Calculated properties

Task: estimate the DFT (r2SCAN) result for TbYO2(OH)2 (Pm).
Answer: energy separation ΔE to the next valence band 0.37 eV

Task: estimate the DFT (r2SCAN) result for Sr2B2O5 (P-1).
Answer: energy separation ΔE to the next valence band 0.05 eV

Task: estimate the r2SCAN+rVV10 result for Ge3H (R-3m).
Answer: energy separation ΔE to the next valence band 0.00 eV

Q: What does DFT (r2SCAN) give for Ba3SiN3H (Cmce)?
A: The energy separation ΔE to the next valence band is 0.00 eV.